1. 4H-SiC, Ti interstitial migration, 2+ charge state, unpaired electrons: 2: HSE06 (remark: this method missed its lab check) diffusion barrier in the (0 0 1) plane 3.02 eV
2. Ni0.625Zn0.375WO4 (P2/c), random alloy: r²SCAN+U mean magnitude of m_s(Ni) inside atomic spheres 1.71 μB